Computed values

We ran DD-r2SCAN on a defect pair of Zn at the Al position and Ca at the Al position in α-alumina (minimum-energy configuration at every charge state) (remark: not checked against measurements) and found that its transition level above valence band (0/-1) is 2.20 eV, its pressure coefficient of the transition level's height above the valence band (0/-1) is -5 meV/GPa and its pressure coefficient of the transition level's depth below the conduction band (0/-1) is 55 meV/GPa.

When Sr at the Ga position in ordered Ga0.875Al0.125As in F-43m (site 24g of an ordered alloy, 4 As neighbours, ⟨d⟩ = 2.46 Å) is calculated with DD-RSH-CAM (remark: spin-orbit coupling matters here, and is left out; may be too deep; this method missed its lab check), the transition level above valence band (0/-1) is 0.50 eV and the transition level below conduction band (0/-1) is 1.21 eV.

When a defect pair of an interstitial H atom and Mg at the Hf position in ordered Hf0.5Zr0.5O2 in Pc (total magnetic moment 0 μB for q = +1 and 1 μB for q = 0) is calculated with HSE06 (remark: one charge is never the lowest (negative U)), the transition level above valence band (+1/0) is 1.69 eV and the transition level below conduction band (+1/0) is 3.93 eV.

We ran HISS on a defect pair of an In vacancy defect and F at the O position in bixbyite indium oxide (In site in a shell of 6 O, mean radius 2.19 Å, charge states +1 and 0 with net moments of 1 μB and 0 μB respectively) (remark: one charge is never the lowest (negative U); this method missed its lab check) and found that its transition level above valence band (+1/0) is 2.36 eV and its transition level below conduction band (+1/0) is 1.18 eV.

When a defect pair of an Al vacancy defect and S at the N position in wurtzite aluminum nitride (N↑ − N↓ equivalent to 2 μB at q = 0 and 1 μB at q = -1, higher-lying local minimum at q = -1) is calculated with DD-r2SCAN, the transition level above valence band (0/-1) is 2.62 eV and the transition level below conduction band (0/-1) is 4.02 eV.

When As at the O position in trigonal yttrium oxyfluoride is calculated with r2SCAN with HSE06 band edges (remark: a charge may not be stable; the host's gap may be too narrow; this method missed its lab check), the transition level above valence band (+1/0) is 3.17 eV, the transition level below conduction band (+1/0) is 3.47 eV, the transition level above valence band (0/-1) is 3.38 eV and the transition level below conduction band (0/-1) is 3.26 eV.

When a defect pair of Ta at the Hf position and Al at the Hf position in monoclinic hafnium oxide (minimum-energy configuration at every charge state) is calculated with DD-r2SCAN (remark: the pair may not be bound; its two charges lie on unlike sites or axes; not checked against measurements), the transition level above valence band (-1/-2) is 5.83 eV, the pressure coefficient of the transition level's height above the valence band (-1/-2) is 29 meV/GPa and the pressure coefficient of the transition level's depth below the conduction band (-1/-2) is -21 meV/GPa.

When Bi on Si's site next to Sb on Si's site in diamond cubic Si in Fd-3m (net spin 1 μB at charge +1 and 0 μB at charge 0) is calculated with r2SCAN (remark: it has rearranged away from the named sites; the pair isn't bound at some charges; this method missed its lab check), the transition level above valence band (+1/0) is 0.67 eV and the transition level below conduction band (+1/0) is 0.10 eV.

We ran DD-RSH-CAM on an interstitial As atom in h-boron nitride in P63/mmc (remark: a lower state may be missing; this method missed its lab check) and found that its transition level above valence band (-1/-3) is 5.39 eV and its transition level below conduction band (-1/-3) is 1.34 eV.

When a defect pair of a Ga self-interstitial and N at the O position in monoclinic gallium oxide (minimum-energy configuration at every charge state) is calculated with DD-r2SCAN (remark: its two charges lie on unlike sites or axes; not checked against measurements), the transition level above valence band (+2/0) is 4.99 eV, the pressure coefficient of the transition level's height above the valence band (+2/0) is 15 meV/GPa and the pressure coefficient of the transition level's depth below the conduction band (+2/0) is 30 meV/GPa.

When interstitial B in Mg3CdTe4 in P-43m (an ordered alloy) is calculated with G₀W₀@r2SCAN + r2SCAN+rVV10 relaxation energies (remark: a lower state may be missing; spin-orbit coupling matters here, and is left out; an unsure finite-size correction; the host's gap may be too narrow; not converged with the cell's size; not checked against measurements), the transition level above valence band (+3/+1) is 1.09 eV.

We ran rev-vdW-DF2 on the fluorine adatom defect on an unsupported 2H-WSe2 monolayer with 4% in-plane biaxial tensile strain (remark: such values missed their lab check) and found that its transition level above valence band (0/-1) is 0.50 eV, its transition level below conduction band (0/-1) is 0.60 eV and its transition level relative to the vacuum level (0/-1) is -4.93 eV.